DFT results

We ran PET-OMAD-S (machine-learned potential) on hexagonal Cu2 La2 Pb1 Sn1 [P-6m2] and found that its wavenumber of the lowest-lying optical phonon at the Brillouin zone centre (negative if imaginary) is -69.17 cm⁻¹.
When trigonal N6 V1 W5 [P3m1] is calculated with PBEsol, the wavenumber of the lowest-lying optical phonon at the Brillouin zone centre (negative if imaginary) is 16.62 cm⁻¹.
When tetragonal Nb1 O6 Pb2 Sn1 [P4/mmm] is calculated with MACE-MPA-0 (machine-learned potential), the wavenumber of the lowest-lying optical phonon at the Brillouin zone centre (negative if imaginary) is -83.27 cm⁻¹.
When monoclinic Bi2 Mg1 Mn4 Pd8 Zn1 [C2/m] is calculated with PBEsol, the wavenumber of the lowest-lying optical phonon at the Brillouin zone centre (negative if imaginary) is 40.74 cm⁻¹.
When hexagonal H1 La1 S1 [P-6m2] is calculated with MACE-MPA-0 (machine-learned potential), the wavenumber of the lowest-lying optical phonon at the Brillouin zone centre (negative if imaginary) is 168.5 cm⁻¹.
We ran MACE-MPA-0 (machine-learned potential) on orthorhombic Cu1 In2 S4 Ti1 [Amm2] and found that its wavenumber of the lowest-lying optical phonon at the Brillouin zone centre (negative if imaginary) is 27.71 cm⁻¹.
We ran PBEsol on orthorhombic Co1 Fe4 Ni2 [Fmm2] and found that its wavenumber of the lowest-lying optical phonon at the Brillouin zone centre (negative if imaginary) is -53.45 cm⁻¹.
When triclinic C12H16Cl2CuN4O8 [P-1] is calculated with r2SCAN+D3(BJ), the wavenumber of the lowest-lying optical phonon at the Brillouin zone centre (negative if imaginary) is 39.30 cm⁻¹.